Formula  Space group  System  Functional  ρλ perpendicular to the c-axis [10⁻¹⁶ Ω m²]  c-axis resistivity scaling figure of merit (ρ_0λ) [10⁻¹⁶ Ω m²]
MoP  P-6m2  P = 4.5 GPa  DFT (PBEsol)  12.30  8.842
Al2WTi  I4/mmm  -  DFT (PBE)  15.75  8.819
Hg2La  P6/mmm  -  DFT (PBEsol)  16.29  7.650
VTiSi2  R-3m  -  DFT (PBEsol)  12.15  26.27
Rh2Ni  I4/mmm  -  DFT (PBEsol)  3.796  3.901
TaS2  R-3m  -  DFT (LDA)  9.434  83.91
MgIn  R-3m  -  DFT (PBEsol)  8.597  10.79
FeS  P4/nmm  -  rev-vdW-DF2  13.25  181.8
α-Ti  P63/mmc  at 16 GPa  DFT (PBE)  11.71  8.458
Li2Ba  P6/mmm  keeping the BaAu2 lattice  DFT (PBE)  15.29  26.26
TiVC2  P4/mmm  -  DFT (PBE)  10.31  8.043
Tl  P63/mmc  -  PBE+D3(BJ)  12.84  8.874
AuHf2  I4/mmm  keeping the Hf2Cu lattice  DFT (PBEsol)  18.43  16.48
D022 TiAl3  I4/mmm  -  DFT (PBEsol)  14.17  15.10
β-tin Si  -  -  LAK  6.782  6.376
NbAlN2  P3m1  -  DFT (PBE)  16.89  16.47
Al2AgTi  P4/mmm  -  DFT (PBEsol)  17.37  10.12
CoNiSi2  P4/mmm  -  DFT (PBEsol)  8.166  10.52
MoNi  P4/mmm  -  DFT (LDA)  4.604  7.386
HfTiCSi  R3m  -  DFT (PBEsol)  12.13  15.43
La2CCl  R-3m  -  DFT (PBEsol)  15.33  62.62
TaAl2  P6/mmm  -  DFT (PBE)  11.66  9.232
L11 PdPt  R-3m  -  DFT (PBEsol)  4.115  4.429
TiWC  R3m  -  DFT (PBE)  14.76  13.33
VZrC2  R-3m  -  DFT (PBEsol)  13.18  8.774
ScC2  P6/mmm  -  DFT (PBEsol)  8.029  5.581
NbC  P63/mmc  -  DFT (PBE)  18.12  5.231
HfMoN  P3m1  on the lattice of HfMoC  DFT (PBEsol)  14.20  13.69
WZrSi2  P-6m2  -  DFT (PBE)  10.03  12.36
hcp Cd  -  P = 8 GPa  RPBE  12.96  10.10
WNbCN  P3m1  -  DFT (PBE)  20.92  22.05
Ca2N  R-3m  P = 1.5 GPa  DFT (PBE)  21.83  212.1